With r²SCAN, we obtain for Y$_{2}$Mg$_{3}$Au$_{2}$ in C2/m a mean atomic volume of 22.7 Å³ per atom.
Calculations on Ir-193 Mossbauer data on Ca$_{4}$IrAg in C2/c with r²SCAN yield an isomer shift (IS) at the Ir site relative to Ir metal of 1.72 mm/s.
Calculations on SrCa2F7 in Cm with HSE06 yield a highest F on-site moment magnitude within atom-centered spheres of 0.68 μ_B.
With r²SCAN, we obtain for Zr$_{2}$NiIr in Pmn2$_{1}$ a real part of the dielectric constant at a wavelength of 633 nm of 1.7 and an imaginary part of the dielectric function at 633 nm of 24.
Calculations on Rb2K3NaI6 in C2/m with r²SCAN+rVV10 yield a per-atom electron population of the occupied Rb(4p) states of 6.0, a mean energy of the filled rubidium 4p states measured from the valence band edge of -9.36 eV, a per-atom electron population of the occupied K(3p) states of 6.0, a mean energy of the filled potassium 3p states measured from the valence band edge of -12.34 eV, a per-atom electron population of the occupied I(5p) states of 5.7 and a mean energy of the filled iodine 5p states measured from the valence band edge of -0.61 eV.
Calculations on InGa$_{2}$Sn$_{2}$ in I4/mmm with r²SCAN yield a plasma frequency of 5.96 eV, a root-mean-square Fermi velocity of 9.89 ×10⁵ m/s, a resistivity–mean free path product (ρλ) of 14.8 ×10⁻¹⁶ Ω m², a minimum plasma energy ħω_p of 4.11 eV, a maximum plasma frequency of 6.69 eV and a product of resistivity and electron mean free path along the most favourable axis of 12.2 ×10⁻¹⁶ Ω m².
With r²SCAN, we obtain for ZrWIr6 in P-6m2 a CIE L* of 81, a CIELAB a* of 0.00, a CIE 1976 b* coordinate of -2 and a C*$_{ab}$ of 2.
Calculations on Ca$_{2}$Rh$_{2}$AsP in Pmc2$_{1}$ with r²SCAN yield a mean atomic volume of 20.0 Å³ per atom.
With r²SCAN, we obtain for LaCu9Ag2 in R-3m a reflectance at 450 nm of 54 %, a reflectance at 550 nm of 57 %, a reflectance at 633 nm of 64 % and a reflectance at 650 nm of 66 %.
With r²SCAN, we obtain for the 193Ir Mössbauer spectrum of AgIrF6 in C2/m an isomer shift (IS) at the Ir site relative to Ir metal of -0.71 mm/s.
Calculations on MgAg$_{7}$In$_{4}$ in P-1 with r²SCAN yield a mean atomic volume of 20.1 Å³ per atom.
Calculations on Ti$_{3}$IrTe$_{6}$ in R-3 with r²SCAN yield a relative change in magnetic moment per unit volumetric strain, (dM/M)/(dV/V) of 7.06 and a bulk modulus of elasticity of 54.5 GPa.
Calculations on La2CoGa4Sn2 in I4/mmm with r²SCAN yield a per-atom electron population of the occupied La(5d) states of 2.4, a La 5d-band center vs. E$_{F}$ (occupied states) of -2.79 eV, a per-atom electron population of the occupied La(4f) states of 0.2, a La 4f-band center vs. E$_{F}$ (occupied states) of -1.51 eV, a per-atom electron population of the occupied Co(3d) states of 7.9 and a Co 3d-band center vs. E$_{F}$ (occupied states) of -1.92 eV.
Calculations on Ir-193 Mossbauer data on BaCoIrO$_{6}$ in P312 with r²SCAN yield an isomer shift (IS) at the Ir site relative to Ir metal of 1.13 mm/s.
Calculations on Tb$_{2}$MgGe$_{2}$ in P4/mbm with r²SCAN yield an average volume of terbium atoms by Bader partitioning of 19.4 Å^3, an average volume of magnesium atoms by Bader partitioning of 12.5 Å^3 and an average volume of germanium atoms by Bader partitioning of 30.5 Å^3.
Calculations on Sc$_{4}$Ni$_{2}$PdAg in R-3m with r²SCAN yield a shortest Sc–Ni bond length of 2.76 Å, a shortest Sc–Pd bond length of 2.77 Å and a shortest Sc–Ag bond length of 2.84 Å.
Calculations on Pd3Zn4 in R-3m with r²SCAN yield a real part of the dielectric constant at a wavelength of 633 nm of -8.6 and an imaginary part of the dielectric function at 633 nm of 7.8.
With r²SCAN, we obtain for La$_{8}$CuIn$_{2}$ in C2/m a hyperbolic window width of 0.00 eV and a mean imaginary part of the interband dielectric function from 800 to 2500 nm of 49.
With r²SCAN, we obtain for Mn$_{2}$NbGa in P4/mmm a CIE L* of 75, a CIELAB a* of 3, a CIE 1976 b* coordinate of -2 and a C*$_{ab}$ of 4.
Calculations on La$_{2}$Ag$_{2}$In in P4/mbm with r²SCAN yield a plasma frequency of 3.29 eV, a root-mean-square Fermi velocity of 3.88 ×10⁵ m/s, a resistivity–mean free path product (ρλ) of 18.6 ×10⁻¹⁶ Ω m², a minimum plasma energy ħω_p of 2.96 eV, a maximum plasma frequency of 3.87 eV and a product of resistivity and electron mean free path along the most favourable axis of 13.9 ×10⁻¹⁶ Ω m².
With r²SCAN shifted to the HSE06 gap, we obtain for KNa$_{4}$SbO$_{5}$ in C2/m a 589 nm refractive index along an indicatrix axis inclined at 5° to a of 1.70, a refractive index n along [010] at λ = 589 nm of 1.72 and a n (λ = 589 nm, E nearly ⊥ ab) of 1.75.
With r²SCAN, we obtain for Y$_{2}$Rh$_{4}$IrB$_{4}$ in Fmmm a per-atom electron population of the occupied Y(4d) states of 1.9, an Y 4d-band center vs. E$_{F}$ (occupied states) of -3.32 eV, a per-atom electron population of the occupied Rh(4d) states of 8.1, a Rh 4d-band center vs. E$_{F}$ (occupied states) of -3.91 eV, a per-atom electron population of the occupied Ir(5d) states of 7.8 and an Ir 5d-band center vs. E$_{F}$ (occupied states) of -4.15 eV.
With r²SCAN, we obtain for Ba$_{3}$Ir$_{2}$Ga$_{4}$ in C2/m a plasma frequency of 2.63 eV, a root-mean-square Fermi velocity of 3.39 ×10⁵ m/s, a resistivity–mean free path product (ρλ) of 26.5 ×10⁻¹⁶ Ω m², a minimum plasma energy ħω_p of 2.00 eV, a maximum plasma frequency of 3.09 eV and a product of resistivity and electron mean free path along the most favourable axis of 20.0 ×10⁻¹⁶ Ω m².
With r²SCAN, we obtain for LuIrZn$_{4}$ in F-43m a formation energy of -0.51 eV atom⁻¹.